{"compound": "InGaAlP3", "space_group": "P3m1", "system": "(11-20) slab, 7.9 Å slab", "method": "HSE03", "EA [eV]": 3.97}
{"compound": "Cs2NiO2", "space_group": "I4/mmm", "system": "(110) slab, 12.3 Å slab", "method": "DFT-PBEsol", "EA [eV]": 2.70}
{"compound": "HfSSe", "space_group": "Cm", "system": "atomically thin sheet, thickness of 2 layers", "method": "DFT-PBEsol", "EA [eV]": 5.11}
{"compound": "SnGeSi4", "space_group": "Cm", "system": "(010) slab, H-capped slab of thickness 8.0 Å", "method": "WC", "EA [eV]": 3.50}
{"compound": "chalcopyrite AgInS2", "space_group": "I-42d", "system": "(110) surface, 8.2 Å film", "method": "DFT-PBE", "EA [eV]": 4.54}
{"compound": "Hg2ZnSeTe2", "space_group": "Imm2", "system": "(100) slab, 6.6 Å slab", "method": "HSEsol", "EA [eV]": 4.08}
{"compound": "magnesium oxide", "system": "(110) slab, 15.0 Å slab", "method": "MS2", "EA [eV]": 2.44, "experiment": "MgO (rocksalt, Fm-3m): electron affinity = 0.85 eV (300 K)"}
{"compound": "Cd2ZnS2Se", "space_group": "I-4m2", "system": "(100) slab, 4.1 Å slab", "method": "DFT-PBEsol", "EA [eV]": 3.69}
{"compound": "silver pertechnetate", "space_group": "I41/a", "system": "(001) slab, 8.3 Å slab", "method": "DFT (LDA)", "EA [eV]": 6.10}
{"compound": "ordered Ga0.5Al0.5Sb", "space_group": "Pmc21", "system": "(010) slab, 7.5 Å slab", "method": "HSE06@PBE", "EA [eV]": 3.68}
{"compound": "In2SeS", "space_group": "Pmn21", "system": "(100) surface, 4.1 Å film", "method": "HSE06@PBE", "EA [eV]": 4.33}
{"compound": "ZrSn2Se6", "space_group": "C2/m", "system": "atomically thin sheet, thickness of 2 layers", "method": "optB86b-vdW", "EA [eV]": 5.79}